Calculated properties

Compound	Symmetry	Functional	Volume [Å³/atom]
CaMgS2	R-3m	r2SCAN meta-GGA	20.2
Na3Pt	P63/mmc	r2SCAN+rVV10	23.2
Mg5Ga6O14	Cmc21	r2SCAN meta-GGA	12.3
AlHfSbO6	P42nm	r2SCAN meta-GGA	11.0